HfSi2GeO8 (#65) / DFT (LDA) / electron band mass 0.54 m0
LaRu2B2 (#139) / hybrid DFT (HSE06) / density of electronic states g(E) within roughly 0.2 eV on either side of the Fermi level 0.267 states/eV per atom